Compound, Symmetry, Case, Functional, Remark, Result
hcp ruthenium, -, substitutional Co atom (Co_Ru), GGA-PBEsol, this method missed its lab check, relaxation volume -2.9 Å³; slope of the formation energy with tensile biaxial strain in the (001) plane 88 meV/%; slope of the formation energy with tensile strain under uniaxial stress along [100] 32 meV/%
N occupying the oxygen site in amorphous 1:4:1 In-Ga-Zn oxide, -, "on a host O site, original nearest neighbours Ga (1.83 Å), Ga (1.87 Å) and In (2.25 Å)", r²SCAN, "a learned potential made the glass; not checked against measurements, and a related check on crystals missed; a single hole may be bound too weakly; one site in one model", effective correlation energy U 1.04 eV
anatase TiO2 with 1 Zn for Ti and 2 Sb for Ti in 8 formula units, -, "lowest arrangement found, stress-free, space group P2, the ideal anatase cell's axes a ≤ b, single domain at 0 K and fixed strain", GGA-PBEsol, the same calculation in r2SCAN+rVV10 missed its lab check, mean static permittivity 28.5; static permittivity along a 32.9; static permittivity along b 32.9; static permittivity along c 19.6
the gas-phase ligand exchange MoOCl4 + AlH3 → MoH(O)Cl3 + AlH2Cl, -, -, r2SCAN-D4//ωB97X-D3(BJ) (ωB97X-V for some structures), not checked against measurements, "transition-state enthalpy at 298 K (relative to the separated reactants, singlet path, step 2 of 2) -88.9 kJ/mol"
InGaZnO4 in the amorphous phase, -, "O atom (bonded to 1 In and 2 Ga at 1.81 to 2.18 Å), quenched structure 3, no defects", r²SCAN, such values missed their lab check; a learned potential made the glass, quadrupole coupling C_Q of ¹⁷O 5.51 MHz; field-gradient asymmetry η 0.73
"free-standing HfO2(111) (cubic P-43m parent phase, thickness of 5 cation layers)", -, "at +3% biaxial strain, bare, held to its symmetry", r2SCAN+rVV10, not checked against measurements, energy of the equally strained crystal that it was cut from relative to the bulk monoclinic (P21/c) phase without strain 202.6 meV per cation
isolated neutral Zn–Pb atom pair, -, "collision treated classically, repulsive wall only, lowest state found, as a function of relative translational energy", scalar-relativistic Hartree-Fock, not checked against measurements, momentum-transfer cross section (at 100 eV) 4.85 Å²; momentum-transfer cross section (at 300 eV) 3.15 Å²; momentum-transfer cross section (at 1000 eV) 1.76 Å²; momentum-transfer cross section (at 3000 eV) 0.974 Å²
polar orthorhombic (Pca21) Hf0.5Zr0.5O2 with Sr on 3.12% of the cation sites and compensating vacancies on 1.56% of the O sites, -, "(001) film at -3% biaxial strain, one quasi-random Zr16Hf15SrO63 cell", r2SCAN+rVV10, -, volume per cation site 32.44 Å³; mean polar displacement of the anions from their fluorite sites 0.304 Å; mean in-plane stress (positive if tensile) -14.7 GPa
the aqueous cleavage of the Ge-O bond of GeH3-OH by HF, -, "3 further explicit waters, etchant at 1 mol/L, associative path", ωB97M-V/SMD//B3LYP-D4, this method missed its lab check, "Gibbs energy of the reactant complex relative to the separated reactants (25 °C) 17.3 kJ/mol; Gibbs energy of the first intermediate relative to the separated reactants (adduct, 25 °C) 65.6 kJ/mol; Gibbs energy of the second intermediate relative to the separated reactants (adduct, 25 °C) 6.1 kJ/mol; Gibbs energy of the product complex relative to the separated reactants (25 °C) 7.1 kJ/mol"
amorphous Si42C10O64 cell representing H-free SiOC with 9 at.% C, -, "one Kr atom, at the migration bottleneck of one glass model, inside a ring with 6 Si, 1 C and 5 O members, centred 1.8 Å from the nearest atom before gas insertion, tightest contact 2.51 Å from guest Kr to host O", r2SCAN on r2SCAN+rVV10 geometries, not checked against measurements; the glass is a bond-switching model, "barrier to permeation (highest point of the easiest path through the glass, relative to the free gas) 4.46 eV; barrier to diffusion (highest point of the easiest path through the glass, relative to the lowest site) 4.56 eV"
gas-phase protolysis Ir(C2H4)2Cp + HCOOH → Ir(C2H4)2(HCOO) + CpH, -, -, PW6B95-D3(BJ)//ωB97X-D3(BJ), the same calculation in ωB97M-V missed its lab check on transition metals' reaction enthalpies, reaction enthalpy at 298 K 100.9 kJ/mol
cyclo[CH2CH2CH2CHCH]* ⟶ cyclo[CH2CH2CHCHCH]* + H* on NbSi2(10-12) with Si termination, -, -, r2SCAN+rVV10//rev-vdW-DF2, "the same calculation in rev-vdW-DF2 missed its lab check; the barrier may be too low, as DFT didn't follow the whole path", activation barrier from the adsorbed reactant 0.79 eV; energy of the transition state relative to the gas-phase reactant -0.47 eV
gas-phase dissociative electron attachment e⁻ + Sn(iPr) → Sn + iPr⁻, -, -, B2GP-PLYP-D3(BJ)//ωB97X-D3(BJ), not checked against measurements; an atom's spin-orbit lowering may be too small, thermochemical threshold energy at 0 K 2.23 eV
dissociation of CH3N5 into H⁺ and CH2N5⁻ in aqueous solution, -, "ligand, in any protonation state: 5-aminotetrazolate", LC-ωPBE-D3(BJ)/SMD//B3LYP-D4 with no outer waters and a literature proton hydration energy, the same calculation in ωB97M-V/SMD missed its lab check; the method's mean absolute error on like measurements is 3.8 log units, pKa at 25 °C 11.1
a-Si3N4 with 4.3 NH2/nm² and 4.3 NH/nm², -, "reaction [C2H3O2]* + Ru(dmbd)(CO)3 → [C2H3O2]Ru(dmbd)(CO)2* + CO (Ru(dmbd)(CO)3 = tricarbonyl(2,3-dimethylbutadiene)ruthenium) at a full inhibitor layer of acetic acid (bound by AcOH + NH2* → C2H3O2* + NH3; 4.3 per nm²), cell footprint 1.16 nm², gas pressure set to 10 Pa", transition-state theory on HSE06-D3(BJ)//r2SCAN+rVV10, "not checked against measurements; from a constrained structure, not a true saddle; its edge-sharing tetrahedra may be unusually reactive; one patch of a glass that a learned potential made; the slab has a lower form; the true top may be higher; with estimated vibrations", log10 of the rate constant of the reaction from the adsorbed state in s⁻¹ (250 °C) -8.1
amorphous In-Ga-Zn oxide (In:Ga:Zn = 3:2:1), -, "O atom (neighbours Ga at 1.83 Å (which has 4 O), In at 2.09 Å (4 O), In at 2.12 Å (5 O); 2.57 Å from the defect) at an O vacancy holding one H (charge 0; as H on metal; the missing O was bonded to 3 In; nearest metals In at 2.0 Å, In at 2.3 Å, In at 2.5 Å, In at 3.0 Å and In at 3.5 Å)", r²SCAN, not checked against measurements; a learned potential made the glass; it may ionize in a larger cell; this form is never the stable one in HSE06, isotropic ¹⁷O hyperfine coupling -42.1 MHz; principal ¹⁷O hyperfine value (smallest in size) -35.6 MHz; principal ¹⁷O hyperfine value (middle in size) -35.8 MHz; principal ¹⁷O hyperfine value (largest in size) -54.9 MHz
"fluorinated bixbyite In2O3(111), with 10.1 F per nm²", -, "band of the In-F stretch of F bonded to In (one mode per cell), 1.8 nm² cell", r2SCAN+rVV10, such values missed their lab check in r2SCAN+rVV10; one of several forms of this termination; noisy force constants, harmonic wavenumber 564 cm-1
hexagonal gallium nitride, -, "As atom occupying a Ga lattice site (As_Ga), charge state 0, defect concentration 1×10²⁰ cm⁻³, orientational average", r2SCAN + T-matrix and Boltzmann transport, this method missed its lab check, lattice thermal conductivity at 200 K 169 W/(m K); lattice thermal conductivity at 400 K 90.2 W/(m K); lattice thermal conductivity at 600 K 64.9 W/(m K)
gaseous MoHCl2⁺, -, cation of: dichlorohydridomolybdenum, ωB97M-V//ωB97X-D3(BJ), -, ground-state spin multiplicity 3
the aqueous cleavage of the Ge-Si bond of Ge(OSiH3)2(SiH3)-SiH3 (a cluster model of SiGe under its native oxide) by OH⁻, -, "3 further explicit waters, etchant at 1 mol/L, associative path", PBE0-D3(BJ)/SMD//B3LYP-D4, "this method missed its lab check; no saddle was found, so a constrained structure stands in for it", "Gibbs energy of the second transition state relative to the separated reactants (Ge-Si breaks, 25 °C) 74.6 kJ/mol"
clean p(2×2)-reconstructed Si0.5Ge0.5(100) surface with asymmetric dimers, -, "reaction PH2(tBu) → PH(tBu)* + H* (PH2(tBu) = (tert-butyl)phosphine), 1.22 nm² of surface per supercell", r2SCAN+rVV10, this method missed its lab check on barriers; a lower path may exist; one random arrangement of the alloy, activation barrier (from the adsorbed state) 0.87 eV; transition-state energy (relative to the separated reactants) -0.92 eV
N on O's site in amorphous Ga-Zn oxide (Ga:Zn = 2:1), -, "at an O site originally bonded to Ga at 1.84 Å, Ga at 1.86 Å, Ga at 1.89 Å", HSE, "a learned potential made the glass; not checked against measurements, and a related check on crystals missed; a single hole may be bound too weakly; one site in one model", transition level below conduction band (+1/0) 1.48 eV; transition level below conduction band (0/-1) 1.11 eV; transition level above valence band (+1/0) 1.35 eV; transition level above valence band (0/-1) 1.72 eV
InF3(01-12) slab, -, "reaction In* + 3 F* + 2 CH4(g) → In vacancy + InF(CH3)2(g) + 2 HF(g) at a top In atom (originally bonded to 6 F), periodic surface cell, 1.17 nm² in area", RPBE//r2SCAN+rVV10, r2SCAN+rVV10 missed its lab check on which materials etch, overall reaction energy per atom removed 4.64 eV
the reaction CH2CHCH* → CHCHCH* + H* on Ni/Si-terminated NiSi(111), -, -, harmonic transition-state theory on optB88-vdW//rev-vdW-DF2, the same calculation in rev-vdW-DF2 missed its lab check on barriers, "log10 of the forward rate constant in s⁻¹ (200 °C) 5.4; log10 of the forward rate constant in s⁻¹ (300 °C) 6.8; log10 of the forward rate constant in s⁻¹ (400 °C) 7.7; log10 of the backward rate constant in s⁻¹ (300 °C, per site at unit coverages) 2.6"
cubic boron nitride, F-43m, "perfect dislocation of pure screw character, slip vector 1/2⟨110⟩, dislocation line ∥ ⟨110⟩, minimum-energy core of those found, 13 Å between the two cores of the dipole", HSE06 on r2SCAN geometries, this method missed its lab check, highest filled level above the bulk valence band (with a bulk gap of 5.79 eV) 1.71 eV; lowest empty level above the bulk valence band (with a bulk gap of 5.79 eV) 4.51 eV
surface reaction TiF4* + AlH2* ⟶ AlH2F* + TiF3* on the Al-terminated Al3Ti(110) slab, -, -, RPBE//rev-vdW-DF2, the saddle has no imaginary mode on a rigid slab, activation barrier from the separately adsorbed reactants 0.54 eV
orthorhombic CaPdSn2, Cmcm, "at the r2SCAN equilibrium geometry, lattice constants ordered a < c < b", LAK, -, "product ρλ of resistivity and mean free path (constant mean free path, along a) 20.7 ×10⁻¹⁶ Ω m²; product ρλ of resistivity and mean free path (constant mean free path, along b) 19.5 ×10⁻¹⁶ Ω m²; product ρλ of resistivity and mean free path (constant mean free path, along c) 15.6 ×10⁻¹⁶ Ω m²; product ρλ of resistivity and mean free path (constant mean free path, from the conductivity's mean over directions) 18.3 ×10⁻¹⁶ Ω m²"
the gas-phase dissociation MeCHO → CH2CHO + H, -, parent molecule: acetaldehyde, B2GP-PLYP-D3(BJ)//ωB97X-D3(BJ), not checked against measurements, bond dissociation energy at 0 K 4.01 eV
SiO2 glass, -, "one Ne atom, solute at rest in its lowest-energy site in one amorphous cell, centred 3.02 Å from the nearest atom of the solute-free host, minimum solute–host separation r(Ne–O) = 3.04 Å", r2SCAN+rVV10, a learned potential made the glass, Bader charge of Ne -0.01 e; largest displacement of an atom of the glass 0.02 Å; strain energy of the glass 0.00 eV
diamond cubic Si, Fd-3m, "C on Si's site next to interstitial H, charge -1, atom: Si with 3 Si at 2.29 to 2.30 Å, 2.0 Å from the defect", PBEsol ΔSCF on r2SCAN geometries, "such values missed their lab check; one k-point can split like atoms by about 0.3 eV; the frozen core may make Si's shifts 10 to 20% too large; less sure, as charge may have moved towards the hole", core-level Si 2p binding-energy shift (relative to the perfect crystal) -1.23 eV
Ta(CH3)Cl* → TaCl* + CH3* on Si-terminated TaSi2(10-12), -, -, rev-vdW-DF2, -, Ta-C distance in the transition state (breaking bond) 3.59 Å; magnitude of the transition state's imaginary frequency (rigid slab) 71 cm-1; net Bader charge on the adsorbate in the transition state 0.12 e; zero-point correction to the forward barrier -0.02 eV
isolated neutral P–I atom pair, -, "collision treated classically, repulsive wall only, lowest state found, as a function of relative translational energy", scalar-relativistic LDA, not checked against measurements, momentum-transfer cross section (at 100 eV) 4.46 Å²; momentum-transfer cross section (at 300 eV) 2.60 Å²; momentum-transfer cross section (at 1000 eV) 1.31 Å²; momentum-transfer cross section (at 3000 eV) 0.624 Å²